Simulation summary

With r²SCAN, we obtain for an interstitial Mo atom in monoclinic HfO2 (net magnetization 1 μB (q = +1), 0 μB (q = 0)) (remark: the spin is unsure; the host also self-traps holes; such barriers missed their lab check, and real ones can be far lower) a hole capture barrier E_b (classical, CCD, initial charge state q = 0) of 2.26 eV.